DFT results

Crystal & Method & Remark & Rate constant k(25 °C) per path for descent of the step by hopping [s⁻¹] & Rate constant k(100 °C) per path for descent of the step by hopping [s⁻¹] & Rate constant k(250 °C) per path for descent of the step by hopping [s⁻¹] & Rate constant k(400 °C) per path for descent of the step by hopping [s⁻¹] \\
\hline
single Cu atom adsorbed at the B step edge (triangular microfacet) of Re(0001) & transition-state theory on PBEsol with r2SCAN+rVV10's prefactor & the same calculation in r2SCAN+rVV10 missed its lab check on barriers & 1.9e+06 & 3.1e+07 & 7.1e+08 & 4.1e+09 \\
single Ag adatom at an A step (with a square microfacet) of Ni(111) & transition-state theory on r2SCAN+rVV10 with RPBE's prefactor & this method missed its lab check on barriers & 22000 & 780000 & 4.5e+07 & 4.3e+08 \\
single Nb atom adsorbed at the B step edge (triangular microfacet) of Cu(111) & transition-state theory on r2SCAN+rVV10 & this method missed its lab check on barriers; the adatom is metastable, as it's lower once it enters or rearranges the surface; functionals disagree on its spin & 0.017 & 11 & 19000 & 1.1e+06 \\
single Al adatom at an A step (with a square microfacet) of Au(111) & transition-state theory on PBEsol with r2SCAN+rVV10's prefactor & the same calculation in r2SCAN+rVV10 missed its lab check on barriers; the adatom is metastable, as it's lower once it enters or rearranges the surface & 1.9e+09 & 8.7e+09 & 4.8e+10 & 1.3e+11 \\
a single Fe adatom at an A step (with a square microfacet) of Rh(111) & transition-state theory on RPBE with PBEsol's prefactor & the same calculation in r2SCAN+rVV10 missed its lab check on barriers & 12000 & 580000 & 4.8e+07 & 5.5e+08 \\
Pd self-adatom at a close-packed step on Pd(100) & transition-state theory on r2SCAN+rVV10 with PBEsol's prefactor & this method missed its lab check on barriers; the slab's magnetism may be an artefact & 1e-07 & 0.00084 & 24 & 7200 \\
a single Mg adatom at a B step (with a triangular microfacet) of Ti(0001) & transition-state theory on RPBE with PBEsol's prefactor & the same calculation in r2SCAN+rVV10 missed its lab check on barriers & 2.4 & 630 & 360000 & 1.2e+07 \\
a single Hf adatom at a B step (with a triangular microfacet) of Ru(0001) & transition-state theory on r2SCAN+rVV10 with PBEsol's prefactor & this method missed its lab check on barriers; the program warned about an electronic state; the slab's magnetism may be an artefact & 7.8e-07 & 0.0038 & 62 & 13000 \\
single Ni atom adsorbed at a close-packed step of Nb(110) & transition-state theory on RPBE with PBEsol's prefactor & the same calculation in r2SCAN+rVV10 missed its lab check on barriers; the slab's magnetism may be an artefact & 0.00059 & 0.77 & 2800 & 260000 \\
single Cr adatom at an A step (with a square microfacet) of Pt(111) & transition-state theory on RPBE with PBEsol's prefactor & the same calculation in r2SCAN+rVV10 missed its lab check on barriers & 900000 & 1.8e+07 & 5.4e+08 & 3.6e+09 \\
single Zr adatom at an A step (with a square microfacet) of Ir(111) & transition-state theory on r2SCAN+rVV10 & this method missed its lab check on barriers & 0.038 & 23 & 33000 & 1.9e+06 \\